Simulation summary

At the r2SCAN level, a neutral La vacancy (next to 3 Au, 2 Ir and 1 Pd) in La8Ir3PdAu4 (R-3m) (32-atom cell, from the pure elements) shows a formation enthalpy of 3.0 eV.
At the HSE06+D3(BJ) level, Te substituting for Br in Zr2BrCl5 (Amm2) (1 in 4) shows a theoretical widest gap in the density of states around E$_F$ of 0.235 eV.
According to PBEsol, the (110) face of monoclinic PbZrO$_3$ (P2$_1$/c) (8.7 Å thin film) has a theoretical E$_g$ (direct) of 2.160 eV.
At the MACE-MPA-0 (machine-learned potential) level, Au replacing Sn in tetragonal Sn$_2$TiO$_4$ (P4$_2$/mbc) (1 out of 8) shows a substitution energy E$_{sub}$ of 2.3 eV.
According to mBEEF, Ge replacing As in tetragonal CaRu$_2$As$_2$ (I4/mmm) (1 out of 10) has a N(E) within ~0.4 eV of E$_F$ of 0.345 states/eV per atom.
According to MACE-MPA-0 (machine-learned potential), hexagonal Ni$_2$Ge (P$\bar{6}$2m) has an average volume per atom of 12 A^3/atom.
According to PBEsol, Se replacing Al in orthorhombic YAlO$_3$ (Pnma) (1 out of 8) has a net spin magnetisation per cell of 1 μB and a largest atomic spin magnetic moment of 0.309 μB.
According to PBEsol, a neutral Ga vacancy (site 1 of 3) in orthorhombic Ba$_4$Ga$_3$Ge (Pmm2) (relative to the pure elements, supercell of 32 atoms) has a formation enthalpy of 1.1 eV.